Calculated properties

(101) surface of α-cristobalite SiO₂ with 4.9 F/nm², ligand transfer F* + Ga(NMe2)3 → NMe2* + GaF(NMe2)2, which hands NMe2 to a top Si atom (originally bonded to 3 O and 1 F), cell area 1.63 nm² by ωB97M-V//r²SCAN+rVV10 (remark: not checked against measurements) -> adsorption energy before reaction (negative if bound) -0.72 eV, reaction energy (from the separated reactants to the separated products) -0.10 eV, reaction energy (from the separated reactants to the adsorbed products, before desorption) -0.81 eV, desorption energy of the gaseous product 0.71 eV